formula  symmetry  system  method  transverse speed of sound in a polycrystal [km/s]  elastic Debye temperature [K]
TiNbAlC  P-6m2, #187  P-6m2 atomic arrangement with 0% mixed pairs  PET-MAD-S 1.6 (machine-learned potential)  4.711  639.0
InGaAl2Sb4  P-4m2, #115  -  LDA  2.415  258.9
SiGe  Pm  -  LDA  3.848  462.3
InGa2P3  Imm2, #44  -  GGA-PBE  3.175  371.0
SnGe  F-43m  -  GGA-PBE  2.343  248.9
SnSi4C5  P3m1  -  GFN1-xTB (tight binding)  5.411  788.4
ordered AlP0.5As0.5  P-4m2, #115  -  GGA-PBE  3.858  453.6
CsAgO  Cmcm, #63  -  PBE+U+D3  1.046  112.6